- bare (100) face of Mo, recoil ejection of Mo from the surface, outermost Mo atom (9 Mo–Mo bonds to the surface) given a recoil energy of 6.766 eV along the outward normal, 0.79 nm² cell, 0 K, single trajectory: r2SCAN molecular dynamics molybdenum height increase Δh at 167.36 fs 3.56 Å, molybdenum height increase Δh at 209.36 fs 4.00 Å, molybdenum height increase Δh at 269.36 fs 4.53 Å